{"compound": "Zn-doped GaSb (10^18.16 cm⁻³) grown at 400 °C with an anion share of 0.7", "method": "VASP (PBEsol)", "log10 p (cm^-3)": 18.65, "log₁₀(solubility/cm⁻³)": 20.55, "dopant chemical potential relative to saturation [eV]": -0.756}
{"compound": "Na-doped SnSe (10^19.45 cm⁻³) grown at 475 °C with an anion share of 1", "method": "HSE (33% exact exchange) defect energies in mass action", "log10 p (cm^-3)": 19.46, "log10 of the compensating charge concentration in cm⁻³": 15.31, "dopant chemical potential relative to saturation [eV]": -0.0244}
{"compound": "Li-doped ZnSe (10^19 cm⁻³) grown at 1000 °C with an anion share of 1", "method": "Our DFT code (r2SCAN)", "log10 p (cm^-3)": 18.68, "dopant chemical potential relative to saturation [eV]": -0.658}
{"compound": "Si, doped with 10^20.3 cm⁻³ Ga, grown at 850 °C", "method": "VASP (PBEsol with hybrid band edges)", "log10 p (cm^-3)": 20.29, "acceptor level measured from the valence-band edge [eV]": 0.0431, "dopant chemical potential relative to saturation [eV]": 0.443}
{"compound": "beryllium-doped BAs with a dopant concentration of 10^19.3 cm⁻³, annealed at 750 °C after growth at 750 °C, an anion share of 1 and a hydrogen partial pressure of 10^−2 bar", "method": "HSE (25% exact exchange, 33% in cubic BN) defect energies in mass action", "log10 p (cm^-3)": 19.30, "dopant chemical potential relative to saturation [eV]": 0.326}
{"compound": "4H-SiC crystal grown at 1200 °C (anion share 0.8) with Al incorporated at 10^17.4 cm⁻³", "method": "VASP (PBEsol with hybrid band edges)", "log10 p (cm^-3)": 15.50, "log10 of the compensating charge concentration in cm⁻³": 12.12, "dopant chemical potential relative to saturation [eV]": -0.584}
{"compound": "BP, doped with 10^19.05 cm⁻³ Si, grown at 1100 °C with anion share 0.4", "method": "VASP (PBEsol with hybrid band edges)", "log10 p (cm^-3)": 18.24, "acceptor level measured from the valence-band edge [eV]": 0.0826, "log10 of the compensating charge concentration in cm⁻³": 18.56, "dopant chemical potential relative to saturation [eV]": 0.115}
{"compound": "Nb-doped WSe2 (10^20.51 cm⁻³) grown at 1100 °C with an anion share of 0.55", "method": "Our DFT code (r2SCAN)", "log10 p (cm^-3)": 20.51, "acceptor level measured from the valence-band edge [eV]": 0.0823, "log₁₀(solubility/cm⁻³)": 21.08, "dopant chemical potential relative to saturation [eV]": -0.383}
{"compound": "P-doped ZnTe (10^15.8 cm⁻³) grown at 700 °C with an anion share of 0.3", "method": "VASP (PBEsol)", "log10 p (cm^-3)": 17.65, "log₁₀(solubility/cm⁻³)": 19.87, "dopant chemical potential relative to saturation [eV]": -1.18}
{"compound": "zinc-doped silicon with a dopant concentration of 10^15.1 cm⁻³, grown at 700 °C under a hydrogen partial pressure of 10^−2 bar and subsequently annealed at 675 °C", "method": "VASP (PBEsol with hybrid band edges)", "log10 p (cm^-3)": 14.84, "dopant chemical potential relative to saturation [eV]": 0.221}
{"compound": "gallium-doped germanium grown at 820 °C with a dopant concentration of 10^19.8 cm⁻³", "method": "HSE (25% exact exchange in Si, 33% in Ge) defect energies with mass action", "log10 p (cm^-3)": 19.80, "log₁₀(solubility/cm⁻³)": 20.66, "dopant chemical potential relative to saturation [eV]": -0.548}
{"compound": "CdTe with 40% CdSe, doped with 10^17 cm⁻³ Li, grown at 1000 °C with anion share 0.65", "method": "VASP (PBEsol)", "log10 p (cm^-3)": 17.24, "acceptor level measured from the valence-band edge [eV]": 0.0597, "log₁₀(solubility/cm⁻³)": 21.45, "dopant chemical potential relative to saturation [eV]": -1.04}
{"compound": "Cd-doped GaSb (10^18.93 cm⁻³) grown at 520 °C with an anion share of 0.5", "method": "HSE (33% exact exchange) defect energies in mass action", "log10 p (cm^-3)": 18.93, "dopant chemical potential relative to saturation [eV]": -0.294}
{"compound": "GaSe, doped with 10^17.56 cm⁻³ Cd, grown at 900 °C with anion share 0.84 and 10^−2.5 bar of hydrogen", "method": "HSE06 defect energies in mass-action equilibrium", "log10 p (cm^-3)": 16.08, "log10 of the compensating charge concentration in cm⁻³": 15.56}
{"compound": "GaAs with 40% AlAs, doped with 10^19 cm⁻³ Zn, grown at 650 °C with anion share 0.3", "method": "VASP (PBEsol)", "log10 p (cm^-3)": 19.00, "dopant chemical potential relative to saturation [eV]": -0.266}
{"compound": "Na-doped SnS (10^19.5 cm⁻³) grown at 300 °C with an anion share of 1", "method": "Our DFT code (r2SCAN)", "log10 p (cm^-3)": 19.62, "dopant chemical potential relative to saturation [eV]": -0.156}
{"compound": "germanium-doped GaAs containing 50 mol% GaSb, with a dopant concentration of 10^16.4 cm⁻³, grown at 550 °C and anion share 0.3", "method": "VASP (PBEsol with hybrid band edges)", "log10 p (cm^-3)": 16.50, "log10 of the compensating charge concentration in cm⁻³": 12.11, "log₁₀(solubility/cm⁻³)": 19.71, "dopant chemical potential relative to saturation [eV]": -0.850}
{"compound": "GaP–GaAs alloy (20% GaAs) doped with Mg to 10^19.2 cm⁻³, grown at 725 °C, anion share 0 and a hydrogen partial pressure of 10^−1.5 bar, with a post-growth anneal at 375 °C", "method": "VASP (PBEsol with hybrid band edges)", "log10 p (cm^-3)": 17.45, "log₁₀(solubility/cm⁻³)": 17.19, "dopant chemical potential relative to saturation [eV]": 0.372}
{"compound": "zinc-doped CuI with a dopant concentration of 10^15 cm⁻³, annealed at 200 °C after growth at 200 °C, an anion share of 1 and a hydrogen partial pressure of 10^−3 bar", "method": "VASP (PBEsol with hybrid band edges)", "remark": "hydrogen from H2 or its compound with the anion, whichever gives it the lower chemical potential", "log10 p (cm^-3)": 19.03, "log10 of the compensating charge concentration in cm⁻³": 16.09}
{"compound": "4H-SiC crystal grown at 1525 °C (anion share 0.8) with Ga incorporated at 10^18.5 cm⁻³", "method": "Our DFT code (r2SCAN)", "log10 p (cm^-3)": 17.65}
{"compound": "zinc-doped InAs with a dopant concentration of 10^19.38 cm⁻³, annealed at 450 °C after growth at 900 °C, an anion share of 0.58 and a hydrogen partial pressure of 10^−1 bar", "method": "HSE (33% exact exchange) defect energies in mass action", "log10 p (cm^-3)": 19.32, "log10 of the compensating charge concentration in cm⁻³": 18.23, "log₁₀(solubility/cm⁻³)": 20.48, "dopant chemical potential relative to saturation [eV]": -0.232}
{"compound": "GaAs, doped with 10^20.56 cm⁻³ Zn, grown at 1000 °C with anion share 0.6", "method": "VASP (PBEsol)", "log10 p (cm^-3)": 20.56, "log10 of the compensating charge concentration in cm⁻³": 16.91, "log₁₀(solubility/cm⁻³)": 20.89, "dopant chemical potential relative to saturation [eV]": -0.242}
{"compound": "MoSe2 with 10% WSe2, doped with 10^20.65 cm⁻³ Ta, grown at 1100 °C with anion share 0.5", "method": "VASP (PBEsol with hybrid band edges)", "log10 p (cm^-3)": 20.65, "acceptor level measured from the valence-band edge [eV]": 0.162, "log₁₀(solubility/cm⁻³)": 20.78, "dopant chemical potential relative to saturation [eV]": -0.0842}
{"compound": "BAs–BP alloy (10% BP) doped with Be to 10^18.75 cm⁻³, grown at 900 °C, anion share 0.5 and a hydrogen partial pressure of 10^−3 bar, with a post-growth anneal at 575 °C", "method": "VASP (PBEsol with hybrid band edges)", "log10 p (cm^-3)": 18.75, "dopant chemical potential relative to saturation [eV]": -0.180}
{"compound": "Nb-doped MoS2 (10^20.6 cm⁻³) grown at 900 °C with an anion share of 0.8", "method": "VASP (PBEsol)", "log10 p (cm^-3)": 20.60, "acceptor level measured from the valence-band edge [eV]": 0.0980, "dopant chemical potential relative to saturation [eV]": -0.169}
{"compound": "GaAs with 16% GaP, doped with 10^18.8 cm⁻³ Be, grown at 1000 °C with anion share 0.58", "method": "VASP (PBEsol)", "log10 p (cm^-3)": 18.80}
{"compound": "GaAs, doped with 10^19.22 cm⁻³ Be, grown at 650 °C with anion share 0.57 and 10^−1 bar of hydrogen, annealed at 550 °C", "method": "VASP (PBEsol with hybrid band edges)", "log10 p (cm^-3)": 19.22, "acceptor level measured from the valence-band edge [eV]": 0.0202, "log10 of the compensating charge concentration in cm⁻³": 15.62, "dopant chemical potential relative to saturation [eV]": -0.215}
{"compound": "SiGe:Ga (20% Ge, N_Ga = 10^19.5 cm⁻³, T_growth = 800 °C)", "method": "Our DFT code (r2SCAN)", "log10 p (cm^-3)": 19.50, "dopant chemical potential relative to saturation [eV]": -0.295}
{"compound": "GaSb–AlSb alloy (40% AlSb) doped with Zn to 10^19.5 cm⁻³, grown at 700 °C, anion share 0.5 and a hydrogen partial pressure of 10^−3 bar, with a post-growth anneal at 350 °C", "method": "VASP (PBEsol with hybrid band edges)", "log10 p (cm^-3)": 19.50, "acceptor level measured from the valence-band edge [eV]": 0.0198, "log₁₀(solubility/cm⁻³)": 20.09, "dopant chemical potential relative to saturation [eV]": -0.268}
{"compound": "Si with 28% Ge, doped with 10^19.45 cm⁻³ Ga, grown at 700 °C", "method": "Our DFT code (r2SCAN)", "log10 p (cm^-3)": 19.45, "acceptor level measured from the valence-band edge [eV]": 0.0310, "dopant chemical potential relative to saturation [eV]": -0.280}
{"compound": "P-doped ZnTe (10^17.65 cm⁻³) grown at 750 °C with an anion share of 0.6", "method": "VASP (PBEsol with hybrid band edges)", "log10 p (cm^-3)": 17.56, "acceptor level measured from the valence-band edge [eV]": 0.0447, "log10 of the compensating charge concentration in cm⁻³": 13.21, "dopant chemical potential relative to saturation [eV]": -0.309}
{"compound": "boron-doped silicon grown at 750 °C with a dopant concentration of 10^17.9 cm⁻³", "method": "VASP (PBEsol with hybrid band edges)", "log10 p (cm^-3)": 17.85, "acceptor level measured from the valence-band edge [eV]": 0.0274, "dopant chemical potential relative to saturation [eV]": -0.335}